Calculated properties

- an isolated pair of neutral Mo and Pd atoms, lowest electronic state found, head-on collision, by centre-of-mass energy: scalar-relativistic ωB97M-V (remark: not checked against measurements) distance of closest approach r0 at E = 1000 eV 0.688 Å, distance of closest approach r0 at E = 3000 eV 0.4877 Å